First-principles data

When half-Heusler NbRuSb (110) (F4̄3m) is calculated with r2SCAN+rVV10, the work function Φ is 4.25 eV. We ran r2SCAN on the (110) surface of ZrNbN (P4/nmm) and found that its work function Φ is 3.70 eV. We ran r2SCAN on YPd₅As (001) (P4/mmm) and found that its work function Φ is 5.16 eV. We ran PBEsol on LaNiSi₂ (111) (Cmcm) (no spin) and found that its work function Φ is 3.84 eV. We ran r2SCAN on SrRhP (201) (P2₁3) and found that its work function Φ is 3.51 eV. We ran r2SCAN on Rb₄BaF₅ (110) (I4/m) and found that its work function Φ is 1.94 eV. When Ho₂W₂C₃ (001) (C2/m) is calculated with r2SCAN, the work function Φ is 4.50 eV. We ran r2SCAN on NiCuAl (001) (Cmcm) (no spin) and found that its work function Φ is 4.78 eV.